{"compound": "SiO₂(101) (α-cristobalite, 4.9 single silanols/nm²)", "system": "band of the antisymmetric C-H stretch of CH3 bonded to Si (6 modes per cell) at the reacting site before the step O-SiMe3* + GaMe3 → O-GaMe2* + SiMe4 (earlier: SiMe3(NMe2) binds at O-H and loses NMe2 as HNMe2), computational cell 1.6 nm² in area", "method": "r2SCAN+rVV10", "average bond length for the stretching mode [Å]": 1.095, "bond-parallel Cartesian force constant k_∥ between the two bonded atoms [eV/Å²]": 30.0}